First-principles data

Calculations on TlCeCu2F8 (I422) with r2SCAN+U yield an electron DOS mass mde of 4.9 m_e, a conduction band effective density of states Nc at room temperature of 2.7e+20 per cm³, a CB1–CB2 separation within the CBM spin channel of 0.04 eV, an energy separation to the opposite-spin conduction band minimum of 2.39 eV, a hole eff. mass of 18 m_e and a density of states effective mass of holes of 11 m_e.
Calculations on KNaBi2Cl8 (P2/m) with r2SCAN shifted to the HSE06 gap with spin–orbit coupling yield a refractive index in the long-wavelength limit of 1.95, an ion-clamped dielectric constant of 3.82, a refractive index at 589 nm of 2.05, a zero-frequency electronic birefringence Δn(0) of 0.133, a double refraction for 589 nm light of 0.175 and an Abbe number of 11.
With r2SCAN, we obtain for Au₅Mg₄Zn (P4/mmm, No. 123) an ε″ (interband, 3 eV) of 3.1 and an ε″ (interband, 5 eV) of 2.6.
With r2SCAN, we obtain for Ca2Ir3Ge5 (Ibam) a small-sphere absorption in water over the 400–700 nm range of 16 μm²/μm³ and a small-sphere absorption in water over the 700–1350 nm range of 6.5 μm²/μm³.
With r2SCAN+rVV10, we obtain for Fr2CrVS4 (Fddd) a Vzz(V) of -6.24 ×10²¹ V/m², a ηQ(V) of 0.86, a V quadrupolar coupling constant CQ (absolute value) of 7.85 MHz, a highest ν_NQR(V) of 1.55 MHz, a Vzz(S) of 1.88 ×10²¹ V/m² and a ηQ(S) of 0.44.
Calculations on the Mössbauer signal from 119Sn nuclei in BaHgS₄Sn (Ama2, No. 40) with r2SCAN+rVV10 yield a Sn isomer shift relative to CaSnO₃ or SnO₂ of 1.34 mm/s, a quadrupole splitting (QS) at the Sn site of 0.66 mm/s, a Vzz(Sn) of -7.70 ×10²¹ V/m² and a ηQ(Sn) of 0.41.
With r2SCAN+U, we obtain for Fe₃O₂₄P₆W (R3, No. 146) a minimum P–O interatomic distance of 1.51 Å, a minimum W–O interatomic distance of 1.89 Å and a minimum Fe–O interatomic distance of 1.96 Å.
Calculations on Al₄Fe₅Nb (P4/mmm, No. 123) with r2SCAN yield an average Bader volume per Nb atom of 13.8 Å³, an average Bader volume per Fe atom of 17.0 Å³ and an average Bader volume per Al atom of 7.5 Å³.